DFT results

r2SCAN+rVV10 run on SiO2(0001) (α-quartz, bare, siloxane termination), reaction BCl3 → BCl2* + Cl* (dissociative adsorption), 1.44 nm² supercell (remark: may be largely strain) finished: change in the cell's outward dipole (with the products adsorbed, from the surface before the step) = -0.14 e Å
r2SCAN+rVV10 run on H-terminated Si(111) (one H per surface Si atom), etch step (*Si)3Si(NH2) + HCl(g) → (*Si)2SiCl(NH2) + *SiH (HCl breaking the Si-Si back bond), 1.15 nm² surface cell finished: change in outward dipole moment per cell from the initial surface to the transition state = -0.44 e Å, partial atomic charge (Hirshfeld) of the reacting Cl in the transition structure = -0.22 e, partial atomic charge (Hirshfeld) of the reacting H in the transition structure = -0.03 e, change in surface-normal dipole per cell with products adsorbed vs. the pre-reaction surface (outward positive) = -0.12 e Å
r2SCAN+rVV10 run on (0001) face of beta-Si3N4 carrying 6.0 NH2 and 6.0 NH groups per square nanometer, etch step (*N)2(*NH)GeF + HF(g) → (*N)2GeF2···*NH2 (HF adding across the Ge-N back bond (to *NH); Ge in place of the reacting Si atom), 1.50 nm² surface cell finished: change in surface-normal dipole per cell with products adsorbed vs. the pre-reaction surface (outward positive) = -0.16 e Å
r2SCAN+rVV10 run on Si(110) slab with the remaining surface sites capped by H atoms, reaction CH3* + H* → CH4(g) (recombinative desorption) at two top atoms that surface each other across a trough (Si-CH3 and Ge-H), 1.25 nm² supercell finished: change in outward dipole moment per cell from the initial surface to the transition state = 0.08 e Å, Hirshfeld (stockholder) charge of the reacting Si atom in the transition structure = 0.12 e, Hirshfeld (stockholder) charge of the reacting Ge atom in the transition structure = -0.03 e, Hirshfeld (stockholder) charge of the reacting H atom in the transition structure = 0.02 e, Hirshfeld (stockholder) charge of the reacting C atom in the transition structure = -0.14 e, change in outward dipole moment per cell from the pre-reaction to the post-reaction surface (any gaseous product removed) = -0.11 e Å
r2SCAN+rVV10 run on Ge(111), with one Cl on each top Ge atom, etch step (*Ge)3GeCl + H2O(g) + H2O(g) → (*Ge)3Ge(OH) + HCl(g) + H2O(g) (H2O replacing Cl, with a second H2O as the proton's relay), 1.25 nm² cell finished: change in outward dipole moment per cell from the initial surface to the transition state = -0.05 e Å, partial atomic charge (Hirshfeld) of the reacting Ge in the transition structure = 0.18 e, partial atomic charge (Hirshfeld) of the reacting Cl in the transition structure = -0.17 e, change in outward dipole moment per cell after the reaction step and removal of any gaseous product, relative to the surface before the step = 0.05 e Å